Computed values

C8H10F2N6O3 (P-1) by r²SCAN+rVV10 => E_f -0.5 eV per atom
MgRhPdSn (F-43m) by r2SCAN => E_f -0.6 eV per atom